First-principles data

HSE06 (partly with r2SCAN force constants) + T-matrix and Boltzmann transport gives W(Si) in 4H-SiC (P63mc, No. 186) (4H, Si(k) site, q = +2, defect concentration 1×10²⁰ cm⁻³, free-carrier scattering neglected) (remark: the same calculation in r2SCAN missed its lab check on dopants that give free carriers; from a small supercell, whose images affect the defect strongly) an average mass-only phonon-defect scattering rate at 2 THz of 3.5 ns⁻¹, an average mass-only phonon-defect scattering rate at 3 THz of 41 ns⁻¹, an average mass-only phonon-defect scattering rate at 4 THz of 590 ns⁻¹, an average mass-only phonon-defect scattering rate at 6 THz of 140 ns⁻¹, an average mass-only phonon-defect scattering rate at 8 THz of 62 ns⁻¹ and an average mass-only phonon-defect scattering rate at 12 THz of 68 ns⁻¹.
HSE06 on r2SCAN+rVV10 geometries gives Sc-doped wurtzite GaN with Sc on 25% of cation sites, confined to alternate (0001) planes (mechanically free, Ga36Sc12N48 cell, homogeneous polarity inversion along the layered hexagonal pathway) a calculated band gap (at the transition state) of 2.26 eV.
DFT (r2SCAN) gives fluorine at the coincidence-lattice interface of molybdenum (110) with the titanium-terminated (111) face of TiN (solute coverage 1 atom per 0.98 nm², 14:13 coincidence cell, 0.8° rotation, TiN strained 0.2% and -2.7%) (remark: this method missed its lab check; an idealized interface, with no sites tried inside the TiN) a Δ(2γ_int) per solute atom in the Rice-Wang model, solute on the TiN fracture surface (negative = embrittling) of -3.50 eV and a change in interfacial work of separation ΔW_sep per area, solute on the TiN side after fracture of -0.57 J m-2.
DD-r2SCAN predicts that F(O) in sinoite (Si2N2O) (energetically preferred configuration in each charge state) (remark: not checked against measurements) has a relaxation volume at charge +1, Fermi level at the top of the valence band of -1.2 Å3, a relaxation volume ΔV_rel of the +1 charge state, Fermi energy at the conduction band edge of 8.9 Å3, a strain derivative of the defect formation energy, dE_f/dε, for biaxial tension in the (001) plane, q = +1, E_F at the VBM of 42 meV/% and a strain sensitivity of the charged-state formation energy at the VBM, q = +1, uniaxial tensile stress along [100], signed per unit tensile strain of 58 meV/%.
DFT (LDA) gives polar orthorhombic ZrO2 (space group Pca2_1) with 6.25% of the cations replaced by Gd and 6.25% by Nb (stress-free, Zr28Gd2Nb2O64 SQS supercell, one configuration) (remark: not checked against measurements) a mean electronic dielectric constant of 5.56.
rev-vdW-DF2 predicts that an ordered monolayer of the phosphonic acid C4H11O3P (R-PO(OH)2 → RPO3H* + H*, R = butyl, H* on a surface anion) on clean (001) surface of monoclinic HfO2 (remark: this kind of calculation missed its lab check; at one density or more, includes a rearrangement of the surface; at one density or more, protons moved, so the layer isn't quite the equation's product) has a surface coverage giving the lowest energy per molecule, out of 2.53 and 3.79 of 2.53 molecules/nm².
r2SCAN+rVV10 gives a free-standing (10-10) film of 6 cation layers cut from wurtzite (P63mc) GaN (2×1 cell, with 2 H2O taken up on each face per 33 Å² cell) (remark: not checked against measurements; sensitive to the arrangement of H) a magnitude of the vacuum-level offset between the two faces of 0.00 eV and an IP − IP_bare (each from the bulk valence band edge and averaged over both faces) of 0.38 eV.
r2SCAN+rVV10 on r2SCAN geometries predicts that one impact of a neutral 5 eV F atom on rearranged form of amorphous SiO2 with F (incident along the normal, aimed at a point 0.1 Å from the highest Si atom, on a line that passes 0.89 Å from F 0.8 Å above the top and 0.10 Å from Si 0.4 Å below the top, slab at 0 K) (remark: not checked against measurements; one trajectory, not a mean; a learned potential made the glass) has a lasting energy change (of the relaxed slab holding the F and whatever left it, at rest, over the untouched slab and the free projectile) of -1.23 eV.
B2GP-PLYP-D3(BJ)//ωB97X-D3(BJ) predicts that the OF + H⁺ + 2e⁻ channel in the electron ionization of gas-phase HOF (remark: not checked against measurements) has a thermochemical onset at 0 K of 17.67 eV.
r2SCAN-D4//PBE0-D3(BJ) gives gaseous Ta(CH3O)5 (at 10 Pa with 100 Pa N2 as the bath gas) (remark: not checked against measurements) a log10 of the thermodynamic equilibrium fraction of formula units found as monomers at T = 100 °C of -2.1, a log10 of the thermodynamic equilibrium fraction of formula units found as monomers at T = 200 °C of -0.2, a log10 of the thermodynamic equilibrium fraction of formula units found as monomers at T = 300 °C of 0.0 and a log10 of the thermodynamic equilibrium fraction of formula units found as monomers at T = 400 °C of 0.0.
HSE06+rVV10 on r2SCAN+rVV10 geometries predicts that one Rh atom on free-standing monolayer h-BN with a four-atom hole (one B and its three neighbours) (where it lands, in a periodic sheet of 68 atoms) has a top filled electronic level, measured from the vacuum level on the side where the atom sits of -5.23 eV and a bottom empty electronic level, measured from the vacuum level on the side where the atom sits of -2.89 eV.
DFT-PBEsol gives the non-polar Pbcn phase of HfO2 with 12.5% of the cations replaced by B and 3.12% of the O sites vacant for charge compensation (stress-free, Hf28B4O62 SQS supercell, one configuration) (remark: not checked against measurements) a ΔE relative to the polar Pca2_1 phase of 92.0 meV per formula unit.
DFT (r2SCAN) predicts that an O atom (bonded to 1 Ga and 3 Zn at 1.87 to 2.47 Å) in amorphous multicomponent oxide with In, Ga and Zn cations in a mole ratio of 2:1:2 (quenched structure 1, no defects) (remark: such values missed their lab check; a learned potential made the glass) has a ¹⁷O quadrupole coupling constant (C_Q) of 2.65 MHz and an asymmetry parameter η of the electric field gradient tensor of 0.79.
HSE06-D3(BJ)//r2SCAN+rVV10 gives the reaction Zr* + 4 F* + 4 Hacac(g) → Zr vacancy + Zr(acac)4(g) + 4 HF(g) at a top Zr atom (originally bonded to 6 F) on (100)-oriented β-ZrF4 surface (lateral cell area of 1.54 nm²) (remark: r2SCAN+rVV10 missed its lab check on which materials etch) an overall reaction energy per atom removed of 3.27 eV.
r2SCAN+rVV10 predicts that (Mg, La) co-substituted perovskite SrTiO3 (1 Mg on Ti sites and 2 La on Sr sites per 8 formula units) (stress-free P1 cell, most stable ordering found, pseudocubic frame with a ≤ b ≤ c) (remark: not checked against measurements) has a cell length a of 3.889 Å, a lattice parameter b of 3.905 Å, a c lattice parameter of 3.918 Å, a V_f.u. of 59.49 Å3, a mean bridging-anion bond angle between neighbouring octahedra of 167.6 degrees and a maximum absolute deviation of the lattice angles α, β, γ from 90° of 0.3 degrees.
optB88-vdW//rev-vdW-DF2 predicts that MoO2Cl2 on CH3-precovered Mo(321) (7.2 CH3/nm²) (simulation cell of 1.11 nm² in the surface plane) (remark: the same calculation in rev-vdW-DF2 missed its lab check on clean surfaces; the layer rearranges into a higher form than its reference, and a lower one may exist; an adsorbed state may be short-lived; it may split as it lands; the search may have missed a lower arrangement of the layer) has an adsorption energy relative to that on the clean surface (positive = destabilized) of 2.37 eV.
DFT (r2SCAN) gives R3m-phase InGaZnO4 doped on the Zn site at Zr/(Zr + Zn) = 25 at.% (3.1×10²¹ Zr atoms/cm³) (crystalline, Ga and Zn in distinct layers, ordered neutral dopants, lattice constants fixed at pristine r2SCAN values, SOC neglected) (remark: not checked against measurements; the valence band edge is ill-defined) a shift on doping of the fourth-lowest level into which the valence band edge splits of 5.475 eV and a spectral weight of the fourth-lowest level into which the valence band edge splits of 8.0 %.
DFT (r2SCAN) predicts that an O vacancy near the interface of amorphous Al2O3 on amorphous InGaZn4O7 (2.6 Å into the amorphous InGaZn4O7 from interface 2, total charge 0, reaction: the O vacancy + H2 → 2 H on its cations) (remark: one path at one site in one model; not checked against measurements) has a transition-state energy relative to the isolated neutral site and gas-phase H2 of 1.68 eV and a final-state energy on the reaction path, measured from the unreacted neutral site and isolated H2 of 0.48 eV.
B2GP-PLYP-D3(BJ)//ωB97X-D3(BJ) gives the gas-phase dissociative electron attachment e⁻ + AlMeCl → AlCl⁻ + CH3 (remark: not checked against measurements) a thermochemical onset at 0 K of 1.34 eV.
PBE0-D3(BJ)//ωB97X-D3(BJ) gives gaseous SiCl3 (name: silicon trichloride) (remark: not checked against measurements) a VIE of 9.20 eV, a vertical EA of 1.80 eV and a VDE (anion) of 3.62 eV.
LAK on r2SCAN geometries gives an O atom (bonded to 1 In, 1 Ga and 2 Zn at 1.86 to 2.22 Å) in amorphous InGaZnO4 quenched at 270 K/ps (quenched structure 6, no defects) (remark: such values missed their lab check; a learned potential made the glass) a ¹⁷O quadrupole coupling constant (C_Q) of 3.79 MHz.
rev-vdW-DF2//r2SCAN+rVV10 predicts that the reaction Ge2H6(g) → GeH3* + GeH3* (dissociative adsorption) at the two atoms of one dimer (bare Si and bare Si) on H-precovered Si(001)-(2×1), reaction site excepted, with one Ga atom in the subsurface directly under the site (2.36 nm² slab cell) (remark: not checked against measurements; other bonds change too; the product isn't quite the equation's) has a product energy referenced to the separated reactants of -0.82 eV.
DFT (r2SCAN) predicts that a Ga atom (neighbours O at 1.81, 1.82, 1.85 and 1.91 Å; nearest metal Zn at 3.08 Å; 3.66 Å from the defect) at an O vacancy (charge +1; the missing O was bonded to 1 Ga and 2 Zn; nearest metals Zn at 1.5 Å, Ga at 2.0 Å, Zn at 2.8 Å, Ga at 3.0 Å and Zn at 3.1 Å) in amorphous Ga-Zn oxide (Ga:Zn = 2:1) (remark: a learned potential made the glass; this form is never the stable one in HSE06) has a s-like net spin within the atom's PAW radius of 0.002 electrons, a p component of the local spin magnetization in the PAW sphere of 0.002 electrons and a d contribution to the atomic spin moment inside the PAW sphere of 0.001 electrons.
r2SCAN+rVV10 gives the reaction Mg* + 2 F* + 2 Hacac(g) → Mg vacancy + Mg(acac)2(g) + 2 HF(g) at a top Mg atom (originally bonded to 5 F) on (110)-oriented MgF2 surface (lateral cell area of 1.58 nm²) (remark: this method missed its lab check on which materials etch) an overall reaction energy per atom removed of 4.62 eV.
r2SCAN+rVV10//rev-vdW-DF2 gives the reaction Rh(hfac)(CO)2(g) + 3 HCOOH(g) → Rh(s) + 10 CO(g) + 1/2 H2(g) + 6 HF(g) (hfac: hexafluoroacetylacetonate) (remark: this method missed its lab check, putting depositions too far uphill) an E_elec(products) − E_elec(reactants) of 8.53 eV, a reaction free energy at 200 °C with each gas at 1 bar of -1.48 eV, a reaction free energy at 300 °C with each gas at 1 bar of -3.36 eV and a reaction free energy at 400 °C with each gas at 1 bar of -5.23 eV.
DFT (r2SCAN) predicts that the 11 non-hydroxyl O atoms (those within 4 Å of the defect) at interstitial H (charge +1; as a hydroxyl; nearest metals Ga at 2.6 Å, In at 2.6 Å, In at 2.6 Å, In at 3.0 Å and Zn at 3.2 Å) in amorphous In-Ga-Zn oxide (In:Ga:Zn = 3:1:1) (remark: not checked against measurements; a learned potential made the glass; without the cell's charged background, about 0.2 eV higher per unit of positive charge) has an average O 1s XPS binding-energy shift (initial-state approximation, referenced to the same atoms without the defect) of 0.15 eV.
ωB97X-D3(BJ) gives gaseous TeO2Br2 (name: dibromodioxotellurium) a center–ligand internuclear distance R(Te–O) of 1.764 Å, a center–ligand internuclear distance R(Te–Br) of 2.431 Å, an angle subtended at Te by two Br atoms of 100 degrees, a Br-Te-O bond angle of 108 degrees and an angle subtended at Te by two O atoms of 123 degrees.
r2SCAN molecular dynamics predicts that a lattice N atom given an initial recoil energy in Si3N4 (prototype: β-Si3N4, PKA site: on 3-fold axis, CN = 3 (Si), cell: 182 atoms, T = 0 K, PKA direction: [0.03 -0.27 0.24 1], angle to PKA→bonded neighbor vector: 41°, impact parameter b = 0.9 Å for N 2.7 Å ahead, E_PKA = 17.2 eV, one trajectory) has a time of maximum potential energy of 45.8 fs, a recoil atom displacement at peak potential energy of 2.16 Å, a d_min(N–N) reached in the cell of 1.27 Å, a shortest N-Si interatomic distance in the supercell during the trajectory of 1.36 Å and a d_min(Si–Si) reached in the cell of 2.39 Å.
DFT (r2SCAN) predicts that La substituting for Al in a stack of amorphous Al2O3 sandwiched between TaN(001) electrodes, with 4.8 nm⁻² of excess O (2.6 Å from the electrode's outermost atomic layer at interface 1, bonded to 4 O, 8.0×10¹³ cm⁻²) (remark: one site in one model; includes a wider rearrangement of the stack; only its sign was checked against measurements) has a shift in electron barrier height (positive if the EWF increases) of 0.35 eV.
RPBE//r2SCAN+rVV10 predicts that the reaction Al* + F* + H(Me2amd)(g) → Al(Me2amd)* + HF(g) (Me2amd = N,N'-dimethylacetamidinate) at a top Al atom (originally bonded to 2 O and 2 F) on am-Al2O3 with 7.2 F per nm² of surface (lateral cell area of 1.11 nm²) (remark: not checked against measurements; one patch of a glass that a learned potential made; the surface is metastable, as it has a lower form) has a ΔE of ligand uptake of 0.46 eV.
CCSD(T)//ωB97X-D3(BJ) gives the ionizing collision of an electron with a free AgH molecule yielding Ag + H⁺ + 2e (remark: not checked against measurements) a thermochemical onset at 0 K of 15.89 eV.
DFT (r2SCAN) predicts that co-substituted antipolar Pbca-ZrO2 with La at a cation fraction of 3.12% and F at an anion fraction of 1.56% (stress-free, Zr31LaO63F SQS supercell, one configuration) (remark: not checked against measurements) has a shortest pseudocubic lattice parameter of 5.070 Å, a second-longest pseudocubic lattice parameter of 5.122 Å and a longest edge of the pseudocubic cell of 5.283 Å.